[r²SCAN on r²SCAN+rVV10 geometries] hydroxylated hexagonal La2O3(0001) (10.0 OH/nm²), C atom (in C8H20N2OTa; bonded to 3 H and C; one of 5 alike) of the adsorbed product of the step O-Ta(NtBu)(NEt2)2* + H2O → O-Ta(NtBu)(NEt2)(OH)* + HNEt2 (earlier: Ta(NtBu)(NEt2)3 binds at O-H and loses NEt2 as HNEt2), adsorbate coverage of 0.83 per nm² (remark: one of several forms of this termination; the surface is metastable, as it has a lower form; the product may have lower forms): ground-state Bader charge of C = -0.05 e, peak-to-peak variation of the initial-state carbon 1s shift among like atoms = 0.57 eV
[r²SCAN on r²SCAN+rVV10 geometries] pristine Si0.5Ge0.5(100) with buckled dimers in a p(2×2) arrangement, C atom (bonded to 2 H and C, and to Si of the surface) of intact adsorbed C2H4, adsorbate coverage of 0.82 per nm² (remark: one random arrangement of the alloy): ground-state Bader charge of C = -0.62 e, q_Bader(C) with the core hole (hole charge included) = -1.32 e, number of electrons gained by the adsorbate on core-hole formation from Bader analysis, which overestimates the charge transfer = 0.43
[DFT-r2SCAN] hexagonal TiB2 (space group P6/mmm, no. 191), diffusion of interstitial carbon, highest saddle point for 3D diffusion, C coordinated by 2 B, host B displaced from lattice sites: partial charge on carbon from Bader analysis = -2.21 e, carbon atomic volume V from Bader partitioning = 10.1 Å³
[r²SCAN on r²SCAN+rVV10 geometries] β-Si3N4(0001) surface with 6.0 NH2 and 6.0 NH groups per nm², C atom (in a molecule with no bond to the surface; bonded to 3 H and C; one of 4 alike) of intact adsorbed Zr(NEtMe)4, adsorbate coverage of 0.67 per nm²: ground-state Bader charge of C = 0.09 e, q_Bader(C) with the core hole (hole charge included) = -1.07 e, number of electrons gained by the adsorbate on core-hole formation from Bader analysis, which overestimates the charge transfer = 0.05, peak-to-peak variation of the initial-state carbon 1s shift among like atoms = 0.29 eV
[r²SCAN on r²SCAN+rVV10 geometries] clean cubic TaN(100) in a distorted geometry, C atom (bonded to 3 H and Al) of intact adsorbed AlMe2(OiPr), adsorbate coverage of 0.65 per nm² (remark: the thin slab distorts; the surface is metastable, as it has a lower form; the hole is probably overscreened in this small cell): q_Bader(C) with the core hole (hole charge included) = -1.39 e, number of electrons gained by the adsorbate on core-hole formation from Bader analysis, which overestimates the charge transfer = 0.40
[r²SCAN on r²SCAN+rVV10 geometries] pristine molybdenum (110) substrate, C atom (bonded to H and 2 C, and to 2 Mo of the surface; one of 2 alike) of intact adsorbed (benzene)(1,3-cyclohexadiene)ruthenium, adsorbate coverage of 0.89 per nm² (remark: partly dissociated, with a bond stretched by over 18%): ground-state Bader charge of C = -0.29 e, q_Bader(C) with the core hole (hole charge included) = -1.10 e, number of electrons gained by the adsorbate on core-hole formation from Bader analysis, which overestimates the charge transfer = 0.80, peak-to-peak variation of the initial-state carbon 1s shift among like atoms = 0.06 eV
[r²SCAN on r²SCAN+rVV10 geometries] AlN(0001) surface with three F atoms per four surface Al atoms, C atom (bonded to H, N and C; C-N 1.35 Å, C-C 1.37 Å) of intact adsorbed pyridine, adsorbate coverage of 1.00 per nm² (remark: the slab has an unscreened polarization field; a bond of the surface opens): ground-state Bader charge of C = 0.50 e, q_Bader(C) with the core hole (hole charge included) = -0.68 e, number of electrons gained by the adsorbate on core-hole formation from Bader analysis, which overestimates the charge transfer = 0.12
[r²SCAN on r²SCAN+rVV10 geometries] pristine platinum (111) substrate, C atom (in CH3In; bonded to 3 H and In) of reacted InMe3 (split into CH3In (on Pt) and 2 × CH3 (on Pt)), adsorbate coverage of 0.94 per nm² (remark: other products may be lower; a charge-transfer final state, so the main line may lie higher): q_Bader(C) with the core hole (hole charge included) = -1.19 e, number of electrons gained by the adsorbate on core-hole formation from Bader analysis, which overestimates the charge transfer = 0.82
[DFT-r2SCAN] 4H-SiC (space group P63mc, no. 186), fluorine interstitial next to a substitutional gallium impurity at the silicon site (F_i–Ga_Si), 4H polytype, charge 0, on the Si site with 4 C at 1.89 to 1.90 Å, atom: C with 1 F at 1.47 Å and 3 Si at 1.87 to 1.88 Å, 1.5 Å from the defect: ground-state Bader charge of C = -1.54 e, Δq_Bader(C) relative to the pristine bulk = 1.23 e
[r²SCAN on r²SCAN+rVV10 geometries] bare GaN (10-10) substrate, C atom (bonded to O and 2 C) of intact adsorbed hexafluoroacetylacetone (enol), adsorbate coverage of 1.01 per nm² (remark: at best metastable, as a reacted form is lower; less sure, as electrons probably drifted into a level that the hole pulls down): q_Bader(C) with the core hole (hole charge included) = -0.28 e, number of electrons gained by the adsorbate on core-hole formation from Bader analysis, which overestimates the charge transfer = 0.43
[r²SCAN on r²SCAN+rVV10 geometries] bare RuAl(110), C atom (bonded to 3 C, and to Ru of the surface) of intact adsorbed (2,4-dimethylpentadienyl)(ethylcyclopentadienyl)ruthenium, coverage 1.00 per nm² (remark: partly dissociated, with a bond stretched by over 18%): ground-state Bader charge of C = -0.09 e, q_Bader(C) with the core hole (hole charge included) = -1.20 e, number of electrons gained by the adsorbate on core-hole formation from Bader analysis, which overestimates the charge transfer = 0.90
[r²SCAN on r²SCAN+rVV10 geometries] (001) facet of monoclinic-phase HfO2, fluorinated to 7.6 bridging F per nm², C atom (bonded to 3 H and C) of intact adsorbed acetic acid, adsorbate coverage of 0.95 per nm² (remark: one of several forms of this termination; the surface is metastable, as it has a lower form): ground-state Bader charge of C = 0.04 e, q_Bader(C) with the core hole (hole charge included) = -1.13 e, number of electrons gained by the adsorbate on core-hole formation from Bader analysis, which overestimates the charge transfer = 0.11